Computed values

1. GaAl2B2N5 in R3m: DFT-PBE softest optical mode frequency at q = 0 (negative if unstable) 111.8 cm^-1, mean clamped-ion dielectric constant 5.047, zero-frequency electronic refractive index (directional average) 2.247, optical anisotropy Δn (ne − no) -0.029
2. HfSSe, two-dimensional crystal: DFT-HSE06 calculated minimum direct band gap 1.526 eV
3. SnGeS3Se in P1, -1.5% biaxial strain in the (001) plane: DFT (LDA) (remark: doubtful) hole effective mass mh* harmonically averaged over directions 0.423 m_0
4. CaLa2S4 in I-42d, +2% biaxial strain in (001), no Poisson relaxation: DFT-PBEsol softest optical mode frequency at q = 0 (negative if unstable) 77.37 cm^-1, mean clamped-ion dielectric constant 7.634, zero-frequency electronic refractive index (directional average) 2.763, optical anisotropy Δn (ne − no) 0.032 [lab value: unstrained CaLa2S4 (I-43d): refractive index = 2.6 (single crystal, long-wavelength electronic limit n_inf, extrapolated)]
5. V2O5 in P-1, +3% biaxial strain in the (100) plane, other dimensions held: DFT-HSE06 calculated VBM–CBM gap 3.0 eV [lab value: unstrained V2O5 (Pmmn): band gap = 2.34 eV]
6. ZnO, sheet: MACE-MPA-0 (machine-learned potential) ω_max(Γ) of the simulation cell 516.5 cm^-1
7. alpha-Sn, -1.6% axial strain in the [001] direction: GFN1-xTB (tight binding) strain energy Es 0.921 meV per atom, σ (uniaxial, tension positive) -0.527 GPa
8. BiS2 in C2/m, (001)-plane biaxial strain: +2%: PBE+D3 strain energy Es 6.700 meV per atom, mean biaxial stress (tension positive) 2.135 GPa
9. Mo2Co in Fm-3m, at 8 GPa: DFT-PBE calculated VBM–CBM gap 0.0 eV
10. HfTaN2 in P-6m2: PET-OMAD-S (machine-learned potential) (remark: without LO-TO splitting) maximum zone-center phonon frequency (no LO-TO splitting) 648 cm^-1
11. Ba2LaCu2VO8 in P4/mmm: MACE-MPA-0 (machine-learned potential) c44 42.99 GPa, ν_VRH 0.273, speed of sound (longitudinal, polycrystalline) 5.284 km s⁻¹, transverse elastic wave velocity in the polycrystal 2.951 km s⁻¹, ΘD (elastic) 411.3 K
12. Ga2Al5As7 in C2, C2 order with 52% unlike pairs: DFT-PBEsol E_f -0.4 eV/atom
13. InSe, two-dimensional crystal, in-plane strain: +1%, biaxial: PET-OMat-S (machine-learned potential) softest optical mode frequency at q = 0 (negative if unstable) 34.67 cm^-1
14. zinc-blende GaP in F-43m: DFT-PBE calculated VBM–CBM gap 1.6 eV [lab value: band gap = 2.25 eV (zincblende, 300 K)]
15. Al2SeS in Pmn21, -1% uniaxial strain along [001]: HSE06@PBE calculated minimum direct band gap 2.421 eV
16. CoPdSi in P-62m, non-spin-polarized: DFT-r2SCAN DOS near EF (about ±0.4 eV) 0.840 states/eV per atom
17. SnSiO3 in Amm2: DFT (LDA) softest optical mode frequency at q = 0 (negative if unstable) -357.0 cm^-1, mean clamped-ion dielectric constant 5.546, zero-frequency electronic refractive index (directional average) 2.355
18. SrZrPt2Bi2 in R3m, (0001)-plane biaxial strain: +1.5%: DFT-PBE V/N 27 Å^3/atom
19. ZrTa2Mo3C6 in P2/m: DFT-PBEsol DOS near EF (about ±0.4 eV) 0.412 states/eV per atom
20. ZnSiO3 in Cm: PBE+D4 effective mass of electrons 0.31 m_0
21. Sc5AlIn2N8 in P2, (001)-plane biaxial strain: -2.25%: DFT-PBEsol a-axis length 5.367 Å, length of lattice vector b 6.163 Å, length of lattice vector c 5.533 Å, volumetric mass density 5.689 g/cm^3, mean nearest-neighbour distance 2.152 Å, smallest first-neighbour distance of indium 2.242 Å
22. WSSe, two-dimensional crystal, uniaxially strained by +1% along a shortest lattice vector: HSE06@PBE calculated VBM–CBM gap 2.1 eV
23. Sn5SiGe6 in P3m1, +3% biaxial strain in the (11-20) plane, other dimensions held: DFT-PBEsol mean biaxial stress (tension positive) 3.513 GPa
24. Rb2WF4Cl2 in P4/mmm: DFT-PBEsol V/N 20 Å^3/atom
25. Co4MnSbO8 in C2/m: DFT-r2SCAN largest local magnetic moment (spin contribution) 3.790 μ_B
26. Na2V2O3F2 in C2/m: PBE+U E_f -2.5 eV/atom
27. VSiC2 in P3m1: DFT-PBE (remark: doubtful: it includes the strain energy of another functional's geometry) E_f 0.0 eV/atom
28. HfSiO4 in I-4m2: DFT-r2SCAN calculated minimum direct band gap 4.503 eV
29. Mn2Pt3Ni3 in P4mm, +3% [100] uniaxial strain, lateral dimensions fixed: DFT-PBEsol mean nearest-neighbour distance 2.540 Å, smallest first-neighbour distance of manganese 2.482 Å, maximum distance from Mn to its first-shell neighbors 2.795 Å
30. Mg2MoAs2F in P-6m2: DFT-PBE V/N 19 Å^3/atom
31. Sn2SSe3 in P-3m1, at a pressure of 0.5 GPa: PBE+D3(BJ) effective mass of electrons 0.27 m_0
32. spinel MnRh2O4, shear strain of +6.75% between the [001] and [110] directions: DFT-r2SCAN (remark: doubtful: differences from other cells or methods may come from unequal k-meshes, smearings or other settings) largest local magnetic moment (spin contribution) 3.927 μ_B